Calculated properties

Within PET-OMat-S (machine-learned potential), HgInGaTe4 [#82] is found to have a VRH shear modulus G of 13.45 GPa, an E_Hill of 33.67 GPa, a stiffness matrix element C11 of 34.05 GPa, a stiffness matrix element C12 of 17.30 GPa, a stiffness matrix element C13 of 16.88 GPa and a stiffness matrix element C33 of 33.04 GPa. rock-salt TiC (-0.75% uniaxial strain along [001]) was studied in MEAM (force field), where its energy difference ΔE with respect to the unstrained lattice equals 0.942 meV per atom and its uniaxial stress (tension positive) equals -3.768 GPa. La3AsPSe [C2/c] was studied in HSEsol+SOC, where its D(E) averaged from about 0.4 eV below to about 0.4 eV above EF equals 0.269 states/eV per atom and its energy of mixing ΔE_mix (reference states: La3As2Se and La3P2Se, both in space group Immm) equals 1.697 meV per atom. Within r2SCAN meta-GGA, Zr2VC3 [#139] is found to have a ρ0 × λ (∥ c) of 12.31 10⁻¹⁶ Ω m².